1. Zr4HfGa (P4/mmm): PBEsol DOS within ~0.4 eV of E_F 1.137 states/eV per atom, maximum zone-centre phonon frequency ω_max of the modelled cell 218.7 cm^-1